[r²SCAN+SOC] SnSi6C4Ge3 (space group P1), In(Si) center (site 1 of 6), 1 of 18 replaced: density of states within about 0.4 eV of the Fermi level = 0.095 states/eV per atom
[GGA-PBEsol] Nb15In (space group Pm-3m), In(Nb)× center (site 2 of 4), 32 atoms per supercell: density of states within about 0.4 eV of the Fermi level = 1.011 states/eV per atom
[WC] ZrNbAl4 (space group F-43m): density of states within about 0.4 eV of the Fermi level = 0.430 states/eV per atom
[r²SCAN] ZrNi4Cu (space group F-43m), Pd(Ni) center, 1 of 16 replaced: density of states within about 0.4 eV of the Fermi level = 0.649 states/eV per atom
[r²SCAN] RuPtNi2 (space group P4/mmm), Au(Pt) center, 1 of 8 replaced: density of states within about 0.4 eV of the Fermi level = 1.150 states/eV per atom
[r²SCAN+SOC] TaIrRhZn (space group I-4m2), Ga(Zn) center, doped with 12.5% gallium: density of states within about 0.4 eV of the Fermi level = 0.294 states/eV per atom
[GAM] Ru2CuO6 (space group P4_2/mnm): density of states within about 0.4 eV of the Fermi level = 0.633 states/eV per atom
[optPBE-vdW] Hf4O (space group Pm-3m): density of states within about 0.4 eV of the Fermi level = 0.759 states/eV per atom
[r²SCAN+SOC] YNiAl5 (space group P4/mmm), Sc(Y) center, 1 of 4 replaced: density of states within about 0.4 eV of the Fermi level = 0.302 states/eV per atom
[r²SCAN+SOC] PdAu12Ag3 (space group P4/mmm), Vac(Ag)× center (site 1 of 2), 32 atoms per supercell: density of states within about 0.4 eV of the Fermi level = 0.313 states/eV per atom
[HISS] Ta2AlC MAX phase, Cd(Ta) center, 1 of 16 replaced: density of states within about 0.4 eV of the Fermi level = 0.230 states/eV per atom
[r²SCAN] Pd3TeSe3 (space group Cm): density of states within about 0.4 eV of the Fermi level = 0.484 states/eV per atom, shear modulus (Hill average) = 22.87 GPa, Young's modulus (Hill average) = 62.28 GPa, energy of mixing from Pd3Te4 and Pd3Se4 in the C2/m structure = 9.999 meV/atom, Poisson's ratio (Hill average) = 0.362, longitudinal speed of sound in a polycrystal = 3.680 km/s
[rev-vdW-DF2] Cu3Au-type TiPt3, Mo(Pt) center, 1 of 24 replaced (remark: doubtful): density of states within about 0.4 eV of the Fermi level = 0.555 states/eV per atom
[GGA-PBEsol] HfAuAg (space group P4/nmm), Vac(Hf)× center, 24 atoms per supercell: density of states within about 0.4 eV of the Fermi level = 0.529 states/eV per atom
[HSE] Ti5Pd (space group Cmmm), W(Ti) center (site 3 of 3), doped with 2.22% tungsten: density of states within about 0.4 eV of the Fermi level = 0.783 states/eV per atom
[AM05] AlB2-type MgB2 (space group P6/mmm), Sc substituting for Mg, 1 in 24: density of states within about 0.4 eV of the Fermi level = 0.223 states/eV per atom
[HSE] Fe4Al3B2 (space group P4/mmm), Zn(Al) center (next to 2 Al, 4 B and 8 Fe), 1 of 12 replaced: density of states within about 0.4 eV of the Fermi level = 0.216 states/eV per atom
[HSE] Ba2IrGaN (space group P4/mmm), Sr substituting for Ba, 1 in 12: density of states within about 0.4 eV of the Fermi level = 0.507 states/eV per atom
[DFT-LDA] BaPdGeSi2 (space group I4mm), Pd(Si)× center, 45 atoms per supercell: density of states within about 0.4 eV of the Fermi level = 0.356 states/eV per atom
[r²SCAN] Na2CrMoO4 (space group P2/m), W(Mo) center, 1 of 4 replaced (remark: doubtful: two programs disagree under PBEsol): density of states within about 0.4 eV of the Fermi level = 0.003 states/eV per atom, net spin moment of the cell = 12 μB
[HSE] Sn4AsSeS2 (space group P2/m): density of states within about 0.4 eV of the Fermi level = 0.312 states/eV per atom
[rMS-RPBEl] YNi4Zn8 (space group C2/m), Pt(Ni) center, 1 of 8 replaced: density of states within about 0.4 eV of the Fermi level = 0.488 states/eV per atom
[DFT-LDA] CaIn5O8 (space group F-43m), Vac(Ca)× center, 56 atoms per supercell: density of states within about 0.4 eV of the Fermi level = 0.042 states/eV per atom
[r²SCAN] Zr3Zn3N (space group Fd-3m), Ga(Zn) center (12-fold site), 1 of 12 replaced: density of states within about 0.4 eV of the Fermi level = 0.597 states/eV per atom
[r²SCAN] CsHg (space group P-1): density of states within about 0.4 eV of the Fermi level = 0.710 states/eV per atom
[HSE] CmPt2 (space group Fd-3m), Vac(Pt)× center, 24 atoms per supercell: density of states within about 0.4 eV of the Fermi level = 0.373 states/eV per atom, spin polarisation near the Fermi level = 11.25 %, net spin moment of the cell = 56.44 μB, largest spin moment on one atom = 6.932 μB
[GGA-PBEsol] PdSe2 (space group Pa-3), Bi(Pd) center, 1 of 8 replaced: density of states within about 0.4 eV of the Fermi level = 0.532 states/eV per atom
[BEEF-vdW] BaZn2Bi2 (space group P-3m1), In(Zn) center, 1 of 12 replaced: density of states within about 0.4 eV of the Fermi level = 0.176 states/eV per atom
[HSE] Nb5Si3 (space group P6_3/mcm), Bi(Si) center, 1 of 12 replaced (remark: doubtful: the average over energy may be far from the value at the Fermi level itself, and can even change the other way): density of states within about 0.4 eV of the Fermi level = 0.436 states/eV per atom
[GGA-PBEsol] Hf4NiAl (space group P4/mcc), Vac(Hf)× center, 24 atoms per supercell: density of states within about 0.4 eV of the Fermi level = 1.066 states/eV per atom
[r²SCAN] Au3CuGa2 (space group Pmmn): density of states within about 0.4 eV of the Fermi level = 0.308 states/eV per atom
[r²SCAN] Sc2SbBi (space group Pbcm), Ge substituting for Bi, 1 in 8: density of states within about 0.4 eV of the Fermi level = 0.203 states/eV per atom